{"formula": "zinc-blende SiGe", "sg": "F-43m", "case": "Mn on Si's site, an ordered alloy, charge 0, spin 3/2, about C3v symmetry, nucleus: Ge with 4 Si at 2.40 to 2.41 Å, 6.05 Å from the atom with the most spin, mean of 6 alike", "xc": "DD-PBE0 on HSE06 geometries", "remark": "may be spin-contaminated; sensitive to the k-mesh", "net spin on the atom (in its Voronoi cell) [electrons]": -0.019}
{"formula": "monoclinic hafnia", "case": "Zr_Hf-Oᵢ associate, charge +1, spin 1/2, about C1 symmetry, nucleus: Zr with 8 O at 2.10 to 2.29 Å, part of the defect, 2.18 Å from the atom with the most spin", "xc": "r2SCAN on HSE06 geometries", "remark": "this charge is never the stable one", "net spin on the atom (in its Voronoi cell) [electrons]": -0.013}
{"formula": "4H-silicon carbide", "case": "S_C-Ti_Si associate, 4H polytype, charge 0, spin 1, on the quasi-cubic site of C and the quasi-cubic site of Si, about C3v symmetry, nucleus: Ti with 4 C at 2.05 to 2.50 Å and 1 S at 2.31 Å, part of the defect and with the most spin", "xc": "PBEsol on HSE06 geometries", "net spin on the atom (in its Voronoi cell) [electrons]": 1.004}
{"formula": "HfSiO4", "sg": "I41/amd", "case": "Bi on Hf's site, charge 0, spin 1/2, about D2d symmetry, nucleus: Hf with 8 O at 2.09 to 2.26 Å, 6.6 Å from the atom with the most spin, mean of 4 alike", "xc": "HSE06 hybrid DFT", "net spin on the atom (in its Voronoi cell) [electrons]": 0.001, "net d spin on the atom (in its PAW sphere) [electrons]": 0.001}
{"formula": "beta-Si3N4", "sg": "P63/m", "case": "interstitial Rh, charge +1, spin 1, about S6 symmetry, nucleus: Rh with 6 N at 2.46 Å and 6 Si at 2.81 Å, part of the defect and with the most spin", "xc": "PBEsol on HSE06 geometries", "net spin on the atom (in its Voronoi cell) [electrons]": 1.494}
{"formula": "zinc-blende GaAs", "sg": "F-43m", "case": "B on Ga's site next to interstitial H, charge 0, spin 1/2, about C3v symmetry, nucleus: Ga with 4 As at 2.44 to 2.46 Å, 5.95 Å from the atom with the most spin, mean of 3 alike", "xc": "r2SCAN on HSE06 geometries", "net spin on the atom (in its Voronoi cell) [electrons]": 0.014}
{"formula": "Si2N2O", "sg": "Cmc21", "case": "Al on Si's site next to P on Si's site, charge -1, spin 1/2, about C1 symmetry, nucleus: Si with 1 O at 1.62 Å and 3 N at 1.71 to 1.73 Å, 2.98 Å from the atom with the most spin", "xc": "r2SCAN on HSE06 geometries", "remark": "this charge is never the stable one", "net spin on the atom (in its Voronoi cell) [electrons]": 0.008}
{"formula": "wurtzite AlN", "sg": "P63mc", "case": "Mn on Al's site, charge 0, spin 2, about C3v symmetry, nucleus: Mn with 4 N at 1.91 to 1.99 Å, part of the defect and with the most spin", "xc": "PBEsol on HSE06 geometries", "net spin on the atom (in its Voronoi cell) [electrons]": 3.493}